DFT results

Zn2SnO4 (R-3); DFT-r2SCAN; Young's modulus (Y) 93 GPa